Calculated properties

rev-vdW-DF2 predicts that ZrTaTe₄ in P3̄m1 (uniaxial [112̄0] strain of -0.75%) has a calculated Eg of 0.0 eV.
r2SCAN+D4 gives ordered Na₀.₅Li₀.₅S in P6₃/mmc a calculated Eg of 1.7 eV.
LDA gives BaSO₃ (barium sulfite) in P2₁/m a calculated Eg of 4.2 eV.
GW (G₀W₀@PBE) predicts that ordered Ga₀.₇₅Al₀.₂₅N in Amm2 has a calculated Eg of 3.4 eV. In experiments on Ga0.75Al0.25N (alloy, amorphous), the optical gap is 4.1 eV (film, from transmission cutoff near 300 nm, UV-visible transmission).
PBE+D3(BJ) predicts that Au₅Bi in R32 has a calculated Eg of 0.0 eV.
HSE06@PBE predicts that a two-dimensional (2D) nanosheet of ordered Hf₀.₅Zr₀.₅Se₂ has a calculated Eg of 1.2 eV.
rSCAN gives Re2Se3Te in P-3m1 a calculated Eg of 0.0 eV.
TASK gives rutile SnO2 in P42/mnm (+1% biaxial strain in the (001) plane) a calculated Eg of 2.5 eV. In experiments on unstrained SnO2 (rutile, P42/mnm), the band gap is 3.7 eV (0 K).
r2SCAN+rVV10 gives ordered In₀.₇₅Al₀.₂₅As in R3m (ε_biax = -1.6% in the (0001) plane) a calculated Eg of 0.6 eV.
HSE06@PBE predicts that RbLaSn₂O₆ in P4/mmm (ε_biax = +0.75% in the (100) plane) has a calculated Eg of 2.8 eV.
HSE06@PBE gives In2GaAlAs2P2 in Pmm2 (+3% shear strain between [100] and [010]) a calculated Eg of 1.6 eV.
LDA gives SiCO₄ in P6₃mc a calculated Eg of 5.5 eV.
HSE06@PBE predicts that Cs2CdS2O6 in R-3m (at 6 GPa) has a calculated Eg of 5.3 eV.
HSE06 predicts that Sc2Ge2Te5 in P-3m1 (+1.5% biaxial strain in the (0001) plane) has a calculated Eg of 1.0 eV.
PBE+D3(BJ) predicts that InGa7Te8 in P3m1 (on the lattice of InGa7Se8) has a calculated Eg of 0.0 eV.
PBE+D3 predicts that CdMgGa4O8 in F-43m (-1% biaxial strain in the (001) plane) has a calculated Eg of 2.4 eV.
MS2 predicts that wurtzite Si₀.₅Ge₀.₅ has a calculated Eg of 0.8 eV. Measurements on Si0.5Ge0.5 (alloy, amorphous) find an optical gap of 1.43 eV (film, hydrogenated a-Si,Ge:H, about 50 at.% Ge, magnetron sputtered, Tauc plot).
LDA gives In6Al2P7As in P3m1 a calculated Eg of 0.9 eV.
PBE predicts that Zr₃CN in R3c (+2% biaxial strain in (101̄0), no Poisson relaxation) has a calculated Eg of 0.0 eV.
PBEsol predicts that ordered Zr₀.₅Ti₀.₅Se₂ in P2₁/m has a calculated Eg of 0.2 eV.
PBE gives PtNiSi₂ in Pmn2₁ (-2.4% biaxial strain in (001), no Poisson relaxation) a calculated Eg of 0.0 eV.
LDA predicts that TiFe₅Co₆ in P2/m (applied [001]–[010] shear of +1.5%) has a calculated Eg of 0.0 eV.
HSEsol gives InGaZnO₄ (IGZO) in R3m a calculated Eg of 2.7 eV. In experiments on InGaZnO4 (R-3m), the band gap is 3.5 eV (single crystal).
LAK predicts that TaAlN2 in P-3m1 has a calculated Eg of 0.0 eV.
HSE03 predicts that ordered PbZr₀.₅Ti₀.₅O₃ in Imm2 (applied [001]–[010] shear of +1.5%) has a calculated Eg of 3.6 eV.
r2SCAN predicts that Ge₅Sn₇ in Pmm2 has a calculated Eg of 0.0 eV.
HSE06@PBE predicts that bromellite (beryllium oxide) (uniaxial [0001] strain of -1.6%) has a calculated Eg of 9.5 eV. In experiments on unstrained BeO (P63mc), the band gap is 10.6 eV.
PBEsol gives ordered W₀.₂Mo₀.₈C in Amm2 (+1.6% biaxial strain in (001), no Poisson relaxation) a calculated Eg of 0.0 eV.
HSE06@PBE gives PbSi₄C₇ in P6̄ (uniaxial [11̄00] strain of +0.75%) a calculated Eg of 0.7 eV.
HSE06@PBE gives SrLaInO₄ in I4mm a calculated Eg of 4.5 eV.
PBE gives B2 AlPd in Pm3̄m a calculated Eg of 0.0 eV.
GLLB-SC predicts that HfAsI in P3m1 (-2% biaxial strain in the (0001) plane) has a calculated Eg of 1.6 eV.